{"compound": "SrCoNi₂", "space_group": "R3̄m", "system": "(112̄0) face, d_slab = 6.0 Å", "method": "r2SCAN", "net spin moment [μB/atom]": 0.77}
{"compound": "Co2PdNi2", "space_group": "I4/mmm", "system": "(110) surface, 5.4 Å film", "method": "PBEsol", "net spin moment [μB/atom]": 1.12}